compound & symmetry & system & method & remark & result \\
\hline
Hg3Zn3SeTe5 & Pm & neutral Hg-on-Zn antisite (site 2 of 3), 24-atom cell, from the pure elements & optB88-vdW & doubtful: it includes the strain energy of another functional's geometry & E_form 1.1 eV \\
CoNi7Ge4 & Pm & neutral Ge vacancy (site 2 of 4), 24-atom cell & DFT (r2SCAN) & - & electronic DOS in a window of about ±0.4 eV centered on the Fermi energy 0.703 states/eV per atom \\
trigonal NiS₄Ta₂ & P3̄m1 & - & HSE06+D3(BJ) & - & calculated electronic band gap 0.0 eV \\
rhombohedral CdMgTe₅Zn₃ & R3m & - & hybrid DFT (HSE06) & - & calculated direct band gap 1.896 eV \\
Ti2AgCuAl2 & Amm2 & neutral Ag-on-Ti antisite (next to 3 Ag, 5 Al, 4 Cu and 4 Ti), 36-atom cell & DFT (r2SCAN) & - & electronic DOS in a window of about ±0.4 eV centered on the Fermi energy 0.534 states/eV per atom; spin polarization near the Fermi level -0.34 %; total spin magnetic moment of the cell 13.74 μB; largest local spin magnetic moment μ_spin 1.208 μB \\
trigonal In₃Sb₂ & P3̄m1 & - & DFT (LDA) & - & electronic DOS in a window of about ±0.2 eV centered on the Fermi energy 0.353 states/eV per atom \\
monoclinic Ir₃Zn₇ (110) surface & C2/m & t_film = 14.7 Å & DFT (PBEsol) & - & electronic DOS in a window of about ±0.2 eV centered on the Fermi energy 0.334 states/eV per atom \\
Sr9Sn3O2 & P-3m1 & Ge substituting for Sn (site 2 of 2), 1 in 6 & vdW-DF2 & doubtful: it includes the strain energy of another functional's geometry & ΔE_sub 0.5 eV \\
tetragonal C₃HfTaV & I4mm & - & DFT (r2SCAN) & - & calculated electronic band gap 0.0 eV \\
tetragonal Cu₂MnPt (100) surface & I4/mmm & t_film = 5.5 Å & DFT (r2SCAN) & - & mean NN distance 2.592 Å; geometric slab thickness excluding atomic radii 3.752 Å; smallest interatomic separation 2.557 Å \\
monoclinic La₈P₄S₂Se & C2/m & - & rev-vdW-DF2 & doubtful: it includes the strain energy of another functional's geometry & mixing energy relative to La₈P₄S₃ and La₈P₄Se₃ in the C2/m structure -0.481 meV per atom \\
tetragonal Ga₂S₂Te & I4₁md & Cl_Te, sublattice concentration 1/6 & DFT (r2SCAN) & - & lattice parameter a 7.194 Å; length of lattice vector c 10.17 Å; avg. dopant–NN distance (2 neighbors) 2.367 Å; lattice volume change on a per-atom basis 0.933 % \\
orthorhombic ClSSc & Pmmn & Ga_Sc, sublattice concentration 1/8 & r2SCAN+D3(BJ) & - & lattice parameter a 3.647 Å; cell length b 5.085 Å; length of lattice vector c 7.320 Å; avg. dopant–NN distance (6 neighbors) 2.447 Å; lattice volume change on a per-atom basis -1.139 % \\
V2CrCo & P4/mmm & - & PET-OMat-S (machine-learned potential) & - & E_form -0.1 eV/atom \\
In5Ga3P4As4 & Cm & - & DFT (r2SCAN) & - & calculated max. energy gap near EF 0.672 eV; calculated E_LUMO − E_HOMO 0.672 eV \\
HgTe & F-43m & Bi substituting for Hg, 1 in 16 & DFT (LDA) & doubtful: it includes the strain energy of another functional's geometry & ΔE_sub 1.1 eV \\
trigonal BiCl₆CsPb (112̄0) surface & P312 & t_film = 11.0 Å & DFT (r2SCAN) & - & VBM depth below vacuum 7.3 eV \\
tetragonal Nb₅Ta₄ (100) surface & I4/mmm & t_film = 4.9 Å & hybrid DFT (HSE06) & - & calculated electronic band gap 0.0 eV \\
rhombohedral C₃Nb₂TaTi (112̄0) surface & R3m & t_film = 6.2 Å & HSE03 & - & electronic DOS in a window of about ±0.2 eV centered on the Fermi energy 0.519 states/eV per atom \\
tetragonal ordered HgS₀.₄Te₀.₆ (100) surface & I4̄m2 & t_film = 4.4 Å & PET-OMAD-S+D3(BJ) (machine-learned potential) & doubtful: the cells may differ in a second way, such as a distortion that only some of them made, so their differences needn't come from the stated change & surface energy σ 0.3 J m⁻² \\
tetragonal ScZn₂Zr & P4/mmm & neutral Sc_Zn, supercell of 32 atoms & hybrid DFT (HSE06) & - & electronic DOS in a window of about ±0.4 eV centered on the Fermi energy 0.582 states/eV per atom \\
cubic In₆Zr & Fm3̄m & neutral V_In, supercell of 28 atoms & hybrid DFT (HSE06) & - & electronic DOS in a window of about ±0.4 eV centered on the Fermi energy 0.438 states/eV per atom \\
monoclinic GaN₆Sc₃Y₂ (100) surface & C2/m & t_film = 6.9 Å & vdW-DF-cx & - & VBM depth below vacuum 2.7 eV \\
monoclinic Al₄CuNiRu₂ & Cm & Fe_Ni, sublattice concentration 1/4 & DFT (r2SCAN) & - & ΔE_sub 1.1 eV \\